Computed values

AM05 gives V3Ta2MoC6 (P4mm) a density of states within about 0.4 eV of the Fermi energy of 0.493 states/eV per atom.

HISS predicts that C2 Ca1 Mg1 Rh2 (#69) has a density of states within about 0.4 eV of the Fermi energy of 0.201 states/eV per atom.

r²SCAN+SOC predicts that dititanium carbide (#164) has a density of states within about 0.4 eV of the Fermi energy of 0.777 states/eV per atom.

vdW-DF-cx gives C1 N5 Ti6 (#164) a density of states within about 0.4 eV of the Fermi energy of 0.378 states/eV per atom.

HSE06 gives Ce1 Ge3 Ni1 (#42) a density of states within about 0.4 eV of the Fermi energy of 0.212 states/eV per atom, a spin polarization ratio near the Fermi energy of 3.14 % and a highest spin moment of any atom of 0.989 μ_B.

r²SCAN gives Pt2Co4AlGa5 (I4/mmm) a density of states within about 0.4 eV of the Fermi energy of 0.348 states/eV per atom.

r²SCAN+rVV10 predicts that Al2 C4 Nb5 Ti1 (#156) has a density of states within about 0.4 eV of the Fermi energy of 0.301 states/eV per atom.

r²SCAN predicts that tantalum diarsenide (#2) has a density of states within about 0.4 eV of the Fermi energy of 0.102 states/eV per atom and a highest phonon frequency at q = 0 for the cell used in the calculation of 274.9 cm⁻¹.